Simulation summary

We ran r²SCAN on an O atom (bonded to 1 In and 2 Ga; 2.81 Å from the defect) at an O vacancy holding one H (charge -1; as H on metal; the missing O was bonded to 2 In and 1 Ga; nearest metals In at 1.9 Å, In at 2.5 Å, Ga at 3.1 Å, Ga at 3.7 Å and Ga at 3.8 Å) in amorphous InGaZnO4 (remark: such values missed their lab check; a learned potential made the glass; it may ionize in a larger cell; metals trap two of the electrons, and in HSE06 such forms are almost never as stable as charge +1; the sign means little, as η is near 1) and found that its quadrupole coupling C_Q of ¹⁷O is 3.52 MHz and its field-gradient asymmetry η is 0.92.

We ran PBEsol on Al0.67Sc0.33N (wurtzite), Y content 16.7% of cation sites ((0001) film at +3% biaxial strain, one quasi-random Al24Sc16Y8N48 cell) (remark: not checked against measurements) and found that its longitudinal sound speed along c at open circuit is 6.36 km/s.

When the reaction Ru(CH2CHCH2)2(cod)* + O* → Ru(CH2CHCH2)(CH2CCH2)(cod)* + OH* on Ru(0001) (cod: 1,5-cyclooctadiene) is calculated with rev-vdW-DF2, the C-H distance in the transition state (breaking bond) is 1.42 Å, the H-O distance in the transition state (forming bond) is 1.24 Å, the magnitude of the transition state's imaginary frequency (rigid slab) is 1389 cm-1, the net Bader charge on the adsorbate in the transition state is -0.94 e and the zero-point correction to the forward barrier is -0.20 eV.

We ran HSE06 on Al on Sn's site next to a vacancy of O in rutile SnO2 (P42/mnm) (charge +2, spin 1/2, about Cs symmetry, nucleus: Sn with 6 O at 2.04 to 2.13 Å, 4.61 Å from the atom with the most spin, mean of 2 alike) (remark: the isotropic part lacks core polarization) and found that its principal ¹¹⁹Sn hyperfine value (smallest in size) is 25.3 MHz, its principal ¹¹⁹Sn hyperfine value (middle in size) is 31.6 MHz and its principal ¹¹⁹Sn hyperfine value (largest in size) is 31.8 MHz.

We ran r2SCAN+rVV10 on SiMe2(NMe2)2 adsorbed on amorphous HfO2 with 6.7 OH per nm² (coverage 0.84 per nm², intact) (remark: one small patch, and a learned potential made the glass) and found that its deformation energy of the surface is 0.33 eV, its deformation energy of the adsorbate is 0.32 eV, its interaction energy of the deformed adsorbate and surface is -1.87 eV and its nonlocal dispersion term of the adsorption energy is -0.77 eV.

When a cluster of 2 Cu atoms on the clean Ti termination of TiN(111) (lowest form found, unreacted with the surface) is calculated with RPBE (remark: the same calculation in r2SCAN+rVV10 missed its lab check; the program warned about an electronic state; the slab's magnetism may be an artefact), the binding energy per atom against isolated adatoms (positive if bound) is 0.07 eV, the energy to detach one atom as an isolated adatom is 0.14 eV, the energy per atom relative to the bulk metal is -0.13 eV and the binding energy per atom against free atoms (positive if bound) is 3.17 eV.

We ran r²SCAN on nickel on the rhodium sublattice at the γ_us configuration for (111) slip by 1/6[11-2] in Rh (Fm-3m) and found that its magnetic moment of Ni (on the site nearest the fault plane) is 0.74 μB and its magnetic moment of Ni (far from the fault) is 0.85 μB.

When the conversion of surface-bound N(CH3)2 and N2H4 into surface-bound HN(CH3)2 and NH2NH on Mo(110) is calculated with RPBE//rev-vdW-DF2, the activation barrier from the separately adsorbed reactants is 0.57 eV.

We ran transition-state theory on optB88-vdW//r2SCAN+rVV10 on the reaction [C4H9O3P]H* + Mo(NtBu)2(NMe2)2 → [C4H9O3P]Mo(NtBu)2(NMe2)* + HNMe2 (Mo(NtBu)2(NMe2)2 = bis(tert-butylimido)bis(dimethylamido)molybdenum) at a full inhibitor layer of butylphosphonic acid (bound by BuPO3H2 + OH* → PC4H10O3* + H2O; 5.4 per nm²) on amorphous Al2O3 with 7.2 OH per nm² (1.11 nm² cell, gas at 10 Pa) (remark: not checked against measurements; a chelated product may be lower; one patch of a glass that a learned potential made; the reference layer relaxed to a lower form; the slab has a lower form; with estimated vibrations) and found that its log10 of the reverse rate constant in s⁻¹ (250 °C) is 9.4, its Arrhenius activation energy of desorption of the gaseous product (250 °C) is 0.31 eV and its log10 of the rate constant of desorption of the gaseous product in s⁻¹ (250 °C) is 10.6.

When the gas-phase reaction WCl5 + Si(OOH)(OSiH3)3 → W(OOSi(OSiH3)3)Cl4 + HCl (second reactant: a molecular model of a hydroperoxide; surface modeled: silica) is calculated with transition-state theory with Eckart tunneling on PBE0-D3(BJ)//ωB97X-D3(BJ) (remark: not checked against measurements; strong spin-orbit coupling is left out), the log10 of the rate constant in cm³ molecule⁻¹ s⁻¹ (100 °C, high-pressure limit) is -16.4, the log10 of the rate constant in cm³ molecule⁻¹ s⁻¹ (200 °C, high-pressure limit) is -16.4, the log10 of the rate constant in cm³ molecule⁻¹ s⁻¹ (300 °C, high-pressure limit) is -16.3 and the log10 of the rate constant in cm³ molecule⁻¹ s⁻¹ (400 °C, high-pressure limit) is -16.3.

We ran PBE0-D3(BJ) on the gas-phase reaction W(CO)5(CNMe) → W(CO)5 + CNMe (CNMe: methyl isocyanide) and found that its W-C distance to the leaving ligand in the reactant is 2.102 Å, its total Wiberg-Mayer bond order to the leaving ligand is 0.67, its relaxed force constant of the bond that breaks is 207 N/m, its Bader charge on the leaving ligand in the reactant is -0.09 e and its electronic dissociation energy to unrelaxed fragments is 235 kJ/mol.

When monoclinic (P21/c) Hf0.5Zr0.5O2 with Si on 6.25% of the cation sites (clamped to the polar phase's (001) plane at +3% biaxial strain, in its own lowest orientation, one quasi-random Hf15Zr15Si2O64 cell) is calculated with r2SCAN+rVV10 (remark: not checked against measurements), the shortest edge of the pseudocubic cell is 5.099 Å, the middle edge of the pseudocubic cell is 5.173 Å and the longest edge of the pseudocubic cell is 5.453 Å.

We ran LAK on r2SCAN geometries on an O atom (bonded to 3 In and 1 Zn; 3.21 Å from the defect) at an O vacancy holding one H (charge +1; as H on metal; the missing O was bonded to 1 In, 1 Ga and 2 Zn; nearest metals Zn at 1.9 Å, In at 2.0 Å, Ga at 2.9 Å, Zn at 3.5 Å and Zn at 3.6 Å) in In-Ga-Zn oxide (amorphous, 5:1:6 metal atomic ratio) (remark: such values missed their lab check; a learned potential made the glass; includes a lasting rearrangement of the glass; the sign means little, as η is near 1) and found that its quadrupole coupling C_Q of ¹⁷O is 2.22 MHz.

When the etch step *TiF + HF(g) → *TiF-F + H (on 1 O) (HF splitting its H-F bond; once the site has reacted with 1 HF) on clean (101) surface of anatase TiO2 (1.16 nm² cell) is calculated with r2SCAN+rVV10, the Bader charge of the reacting Ti atom at the transition state is 2.38 e, the Bader charge of the reacting O atom at the transition state is -1.23 e, the Bader charge of the reacting F atom at the transition state is -0.76 e and the Bader charge of the reacting H atom at the transition state is 0.68 e.

When Ag_4 cluster on 1L-MoS2 (lowest form found, unreacted with the surface) is calculated with PBEsol (remark: the same calculation in r2SCAN+rVV10 missed its lab check), the binding energy per atom against isolated adatoms (positive if bound) is 0.88 eV, the energy to detach one atom as an isolated adatom is 1.29 eV, the energy per atom relative to the bulk metal is 1.39 eV, the binding energy per atom against free atoms (positive if bound) is 1.70 eV and the energy to split into adsorbed clusters of 2 and 2 atoms is 1.37 eV.

When OH-covered Ni/Si-terminated NiSi(111) (1.16 nm² cell) is calculated with rev-vdW-DF2 (remark: not checked against measurements; the surface itself rearranges; may be far too high, as forms that rebuild the surface were set aside), the mean formation energy per adsorbate (13.8 per nm², against H2O(g) and H2(g)) is -0.90 eV and the mean formation energy per adsorbate (14.7 per nm², against H2O(g) and H2(g)) is -0.86 eV.

We ran LAK on r2SCAN geometries on an O atom (bonded to 3 In and 1 Ga; 3.19 Å from the defect) at interstitial H (charge -1; as H on metal; nearest metals In at 1.7 Å, In at 2.1 Å, In at 3.1 Å, Ga at 3.2 Å and Ga at 3.4 Å) in In-Ga-Zn oxide (amorphous, 4:1:1 metal atomic ratio) (remark: such values missed their lab check; a learned potential made the glass; usually not the lowest form at this charge; the sign means little, as η is near 1) and found that its quadrupole coupling C_Q of ¹⁷O is -3.18 MHz.

When the etch step *GaF3 + HF(g) → *GaF3-F + H (on 1 O) (HF splitting its H-F bond) on fluorinated β-Ga2O3(010), with 2.9 terminal F and 8.7 bridging F per nm² (1.37 nm² cell) is calculated with r2SCAN+rVV10 (remark: not checked against measurements; the surface is metastable, as it has a lower form), the activation barrier (from the adsorbed state) is 1.09 eV, the transition-state energy (relative to the separated reactants) is -0.30 eV and the reverse barrier is 0.66 eV.

When an isolated neutral V–Se atom pair (lowest electronic state found, spin-unrestricted) is calculated with scalar-relativistic Hartree-Fock (remark: unlike r2SCAN's), the net number of unpaired spins (1 Å apart) is 5 and the net number of unpaired spins (1.3 Å apart) is 5.

When nitrogen substituting for oxygen in amorphous indium zinc oxide with In:Zn = 5:1 (at an O site originally bonded to Zn at 1.97 Å, Zn at 2.01 Å, In at 2.16 Å, In at 2.18 Å) is calculated with r²SCAN (remark: a learned potential made the glass; not checked against measurements, and a related check on crystals missed; a single hole may be bound too weakly; one site in one model), the transition level below conduction band (0/-1) is 0.14 eV and the transition level above valence band (0/-1) is 0.60 eV.

We ran a mean-field microkinetic model on RPBE//rev-vdW-DF2 (worse than guessing on published processes) on thermal ALD CoSi (substrate: CoSi(100), termination: Co/Si, pulse order: Co(iPr-dad)2, SiH3CH3) (doses: 10 Pa for 2 s then 100 Pa for 10 s, with 5 s purges, iPr-dad: 1,4-diisopropyl-1,4-diazabutadiene) (remark: this model missed its lab check; growth from the precursor alone may be false; the model has no sink for the precursor's carbon, so any that stays limits growth; no growth of CoSi; that may be false, as this functional puts deposition too far uphill) and found that its net Co growth per cycle (400 °C) is 0.00 atoms/nm² and its net Si growth per cycle (400 °C) is 0.00 atoms/nm².

When a neutral Sn atom on Ge's site in Ge(001)-(2×1)-H surface (1.28 nm² cell) is calculated with r2SCAN+rVV10, the mean length of the Sn atom's bonds to the host (in the top atomic layer) is 2.63 Å, the mean length of the Sn atom's bonds to the host (in the second atomic layer) is 2.61 Å, the mean length of the Sn atom's bonds to the host (in the third atomic layer (between the dimer rows)) is 2.60 Å, the mean length of the Sn atom's bonds to the host (in the third atomic layer (under a dimer row)) is 2.58 Å, the mean length of the Sn atom's bonds to the host (in the fourth atomic layer (between the dimer rows)) is 2.60 Å and the mean length of the Sn atom's bonds to the host (in the fourth atomic layer (under a dimer row)) is 2.56 Å.

When the aqueous [Zn(C2HO4)(H2O)4]⁺ ion (octahedral, singlet, ligand bound by 2 carboxyl O, protonated at carboxyl O; ligand, in any protonation state: oxalate) is calculated with B3LYP-D4/C-PCM with no outer waters, the O-H bond length of the most positive H is 0.983 Å, the zero-point energy is 355.6 kJ/mol and the coordination number of Zn is 6.

We ran ωB97M-V//ωB97X-D3(BJ) on the gas-phase dissociative ionization e⁻ + SiEt2Cl → SiEt2 + Cl⁺ + 2 e⁻ (remark: not checked against measurements) and found that its thermochemical threshold energy at 0 K is 16.70 eV.